crystal & functional & remark & φ$_{Bn}$ [eV] & φ$_{Bp}$ [eV] \\
\hline
hexagonal Nb$_4$AlC$_3$(0001)/hexagonal AlN(0001)A contact & r²SCAN+rVV10 with HSE06 band edges & this method failed a lab check: a barrier's change between two metals on one substrate & 2.52 & 3.12 \\